Computed values

Compound & System & Theory & Remark & Bonded Ru–H distance [Å] & d_min(Ru–Ru) [Å] & Largest bonded Ru–Ru distance [Å] & Ru–Si bond length to the adsorbate [Å] \\
\hline
O-precovered Ru(0001) (0.25 ML, hcp sites, 2×2) & surface Ru atom (bonded to H and 9 Ru, and to Si of the adsorbate; 1.1 Å below the adsorbate-free surface's top heavy atom) beside intact adsorbed SiH3, at a coverage of 0.99/nm² & r2SCAN+rVV10 & at best metastable, as a reacted form is lower & 1.72 & 2.61 & 2.75 & 2.46 \\